formula & case & functional & remark & result \\
\hline
electron-induced heterolytic cleavage AlH(OH$_{2}$) → Al(OH$_{2}$)⁺ + H⁻ in the gas phase & - & r2SCAN-D4//ωB97X-D3(BJ) & not checked against measurements; a structure keeps a stray imaginary mode & thermochemical threshold at 0 K 7.55 eV \\
Ta(NMe2)5 adsorbed on amorphous InGaZnO4 with 6.9 OH per nm² & coverage 0.86 per nm², intact & r2SCAN+rVV10 & one small patch, and a learned potential made the glass; the surface is metastable, as it has a lower form; at best metastable, as a reacted form is lower in r2SCAN+rVV10 & total Bader charge summed over the adsorbate atoms, net of nuclear charge 0.12 e; shift in the local vacuum level above the surface upon adsorption -0.58 eV \\